First-principles data

formula & symmetry & system & method & remark & 900 K Seebeck coefficient when doped to 1e+18 carriers per cubic centimeter [μV/K] & 900 K Seebeck coefficient when doped to 1e+19 carriers per cubic centimeter [μV/K] & 900 K Seebeck coefficient when doped to 1e+20 carriers per cubic centimeter [μV/K] & 900 K Seebeck coefficient when doped to 1e+21 carriers per cubic centimeter [μV/K] \\
\hline
cubic Na$_{3}$BiO$_{3}$ & I$\bar{4}$3m, cubic & hole transport & r²SCAN + SOC & The holes are so heavy that they may hop rather than move in bands, which the calculation assumes & 846 & 648 & 449 & 247 \\